First-principles data

With r2SCAN meta-GGA, we obtain for Ia-3 In2O3 containing 1.9×10²¹ Al atoms/cm³ in place of 6.25% of the In atoms (periodic array of neutral dopants, site beside 6 O, at the undoped r2SCAN lattice, a competing form, moved to the site beside 6 O, site symmetry 2) (remark: not checked against measurements) an energy relative to the preferred form with site symmetry -3 of 0.21 eV, a mean NN distance d_NN of Al of 2.010 Å, a min. NN distance of Al of 1.942 Å, a longest Al nearest-neighbor bond length of 2.083 Å and a displacement of the Al atom from its ideal lattice site of 0.01 Å.

With r2SCAN meta-GGA, we obtain for Ga-substituted In2O3 (Ia-3, 3.12% of In atoms replaced, dopant density 9.5×10²⁰ cm⁻³) (periodic array of neutral dopants, site beside 6 O, at the undoped r2SCAN lattice, a competing form, moved to the site beside 6 O, site symmetry 2) (remark: not checked against measurements) an energy relative to the preferred form with site symmetry -3 of 0.11 eV, a mean NN distance d_NN of Ga of 2.069 Å, a min. NN distance of Ga of 2.002 Å, a longest Ga nearest-neighbor bond length of 2.126 Å and a displacement of the Ga atom from its ideal lattice site of 0.00 Å.